Calculated properties

We ran GGA-PBE on Ir2B3 in C2/m (-0.75% axial strain in the [001] direction) and found that its N(E) within ~0.2 eV of E_F is 0.310 states/eV per atom.

When palladium monosilicide in Pmmn (fixed NiSi cell) is calculated with GGA-PBEsol, the N(E) within ~0.2 eV of E_F is 0.218 states/eV per atom and the mean magnitude of the group velocity on the Fermi surface is 6.848 10⁵ m/s.

When chromium monosilicide in P2_13 (+1.5% axial strain in the [111] direction) is calculated with r²SCAN, the N(E) within ~0.2 eV of E_F is 0.971 states/eV per atom.

We ran rVV10 on B2NAs in P-3m1 (fixed B2NP cell) and found that its N(E) within ~0.2 eV of E_F is 0.239 states/eV per atom.

As measured, Fe4N (Pm-3m) has an ordered moment of 2.01 μB (γ' antiperovskite, for Fe, face-centre site Fe II). When Fe4N in Pm-3m is calculated with GGA-PBE, the N(E) within ~0.2 eV of E_F is 1.268 states/eV per atom, the spin polarization near E_F is -36.00 % and the max. atomic spin moment m_s is 2.918 Bohr magnetons.

We ran DFT-LDA on Fe4Ni in Fmmm and found that its N(E) within ~0.2 eV of E_F is 1.141 states/eV per atom, its spin polarization near E_F is 11.32 % and its max. atomic spin moment m_s is 2.039 Bohr magnetons.

When MoReS3Se in P3m1 ((0001)-plane biaxial strain: -1.5%) is calculated with GGA-PBE, the N(E) within ~0.2 eV of E_F is 0.333 states/eV per atom.

When TiOF in R-3m is calculated with GGA-PBE, the N(E) within ~0.2 eV of E_F is 0.739 states/eV per atom, the spin polarization near E_F is 99.74 % and the max. atomic spin moment m_s is 0.915 Bohr magnetons.

We ran GGA-PBE on WC-type MoN in P-6m2 and found that its N(E) within ~0.2 eV of E_F is 0.531 states/eV per atom and its mean magnitude of the group velocity on the Fermi surface is 6.408 10⁵ m/s.

When PdAuSn8 in C222 (+1.6% uniaxial deformation along [010], cell otherwise fixed) is calculated with vdW-DF-C09 (remark: doubtful), the N(E) within ~0.2 eV of E_F is 0.428 states/eV per atom.

When nickel disilicide in Fm-3m is calculated with vdW-DF-cx, the N(E) within ~0.2 eV of E_F is 0.297 states/eV per atom and the mean magnitude of the group velocity on the Fermi surface is 6.965 10⁵ m/s.

When TiNi2Cu in Fm-3m is calculated with MS2, the N(E) within ~0.2 eV of E_F is 0.884 states/eV per atom and the mean magnitude of the group velocity on the Fermi surface is 3.430 10⁵ m/s.